Formula  System  Theory  Remark  Result
adlayer of MoCp on Mo/N-terminated β-Mo2N(001)  1.62 nm² cell  rev-vdW-DF2  -  work function (3.7 per nm²) 3.57 eV; mean Bader charge per adsorbate (3.7 per nm²) 0.06 e; work function (4.3 per nm²) 3.46 eV; mean Bader charge per adsorbate (4.3 per nm²) 0.02 e; work function (4.9 per nm²) 3.82 eV; mean Bader charge per adsorbate (4.9 per nm²) 0.06 e
amorphous In-Ga-Zn oxide (In:Ga:Zn = 1:1:4)  O atom (neighbours Ga at 1.81 Å (which has 4 O), Zn at 1.94 Å (4 O), Ga at 1.98 Å (4 O); 2.94 Å from the defect) at an O vacancy (charge 0; the missing O was bonded to 1 In, 1 Ga and 2 Zn; nearest metals Ga at 1.6 Å, Zn at 1.7 Å, In at 2.4 Å, Zn at 2.6 Å and Zn at 3.3 Å)  LAK on r²SCAN geometries  such values missed their lab check; a learned potential made the glass  quadrupole coupling C_Q of ¹⁷O 4.67 MHz; field-gradient asymmetry η 0.32
bare Ru(0001)  reaction F* + H* → HF (ligand's removal by adsorbed hydrogen; following HF → F* + H*), 1.01 nm² cell  rev-vdW-DF2//r²SCAN+rVV10  not checked against measurements  activation barrier 1.14 eV; reverse barrier (from the adsorbed products) 0.36 eV
the gas-phase dissociation HNEt2⁺ → CH3CH2NHCH2CH2⁺ (rearranged) + H  parent molecule: diethylamine  ωB97M-V//ωB97X-D3(BJ)  not checked against measurements  dissociation energy at 0 K 1.07 eV
Cu2O(100) with 5.6 bridging OH per 100 Å² (model for the native oxide on copper)  reaction Ru(tmm)(CO)3 → Ru(tmm)(CO)2* + CO (Ru(tmm)(CO)3 = tricarbonyl(trimethylenemethane)ruthenium) at a full inhibitor layer of bis(dimethylamino)dimethylsilane (bound by SiMe2(NMe2)2 + H* → SiC4H12N* + C2H7N; 1.4 per nm²), 1.43 nm² cell, gas at 10 Pa  transition-state theory on HSE06-D3(BJ)//r²SCAN+rVV10  not checked against measurements; with estimated vibrations  log10 of the net rate per site in s⁻¹, ignoring competing reactions (150 °C) -18.0; log10 of the net rate per site in s⁻¹, ignoring competing reactions (250 °C) -14.8; log10 of the net rate per site in s⁻¹, ignoring competing reactions (350 °C) -12.6
W_Co in CoAl(110) (Al/Co-terminated, site depth 4.1 Å)  -  RPBE on rescaled rev-vdW-DF2 geometries  the same calculation in rev-vdW-DF2 missed its lab check on pure metals  substitution energy (W taken from solid W, Co returned to ferromagnetic solid Co) 2.86 eV
Ga2O3 in the amorphous state  Ga atom (neighbours O at 1.88, 1.91, 1.97 and 2.35 Å; H at 1.54 Å; nearest metal Ga at 3.08 Å; 1.54 Å from the defect) at an O vacancy holding one H (charge -1; as H on metal; the missing O was bonded to 3 Ga; nearest metals Ga at 1.7 Å, Ga at 1.9 Å, Ga at 2.3 Å, Ga at 3.4 Å and Ga at 3.6 Å)  r2SCAN  not checked against measurements; a learned potential made the glass; metals trap two of the electrons, and in HSE06 such forms are almost never as stable as charge +1; without the cell's charged background, about 0.2 eV higher per unit of positive charge; with the core hole its sign may differ  initial-state Ga 1s binding-energy shift (relative to its element's mean in the defect-free film) 0.12 eV; initial-state Ga 1s binding-energy shift (relative to the same atom without the defect) -0.41 eV
an interstitial O2 molecule in amorphous Ga-Zn oxide (Ga:Zn = 2:1)  at a site beside a void where it rests at charge 0 as a triplet O2 molecule, with O bonded to no metal, and O bonded to Zn at 2.49 Å  r2SCAN  a learned potential made the glass; not checked against measurements, and a related check on crystals missed; one site in one model  effective correlation energy U 0.18 eV
NH2 + O → NH + OH reaction with all species adsorbed on Al/Ni-terminated NiAl(110)  -  rev-vdW-DF2  not checked against measurements  reaction energy (each species adsorbed separately) 0.20 eV
amorphous HfO2 with 6.7 OH groups/nm²  surface Hf atom (bonded to 7 O; 2.5 Å below the adsorbate-free surface's top heavy atom) beside intact adsorbed AlMe3, coverage 0.84 per nm²  r²SCAN+rVV10  one small patch, and a learned potential made the glass; a bond of the surface opens  shortest bond length Hf-O 1.99 Å; longest bond length Hf-O 2.64 Å
the gas-phase dissociative ionization e⁻ + AlMeCl → AlCl + CH3⁺ + 2 e⁻  -  B2GP-PLYP-D3(BJ)//ωB97X-D3(BJ)  not checked against measurements  thermochemical threshold energy at 0 K 11.21 eV
amorphous SiO2 with 4.1 OH groups/nm²  surface O atom (bonded to Si, and to Hf of the adsorbate; 0.5 Å below the adsorbate-free surface's top heavy atom) beside the adsorbed product of the step (O)2HfCl2* + H2O → (O)2HfCl(OH)* + HCl (earlier: HfCl4 binds at O-H and loses Cl as HCl, then the grafted group loses Cl as HCl to another O-H), coverage 0.69 per nm²  r²SCAN ΔSCF on r²SCAN+rVV10 geometries  its lab check passed, but had no case like this; one small patch, and a learned potential made the glass; the surface is metastable, as it has a lower form; the product may have lower forms  core-level O 1s binding energy (from the vacuum level of the adsorbate-free surface, calibrated to one measured line) 537.04 eV; core-level O 1s binding-energy shift (relative to the substrate's own line) -1.17 eV; initial-state part of the O 1s shift (relative to the substrate's own line) -0.84 eV; final-state (screening) part of the O 1s shift (relative to the substrate's own line) -0.33 eV